Crystal, Space group, Method, Formation energy [eV/atom]
Sc3Ru3SiAs2, P-62m, r²SCAN, -1.14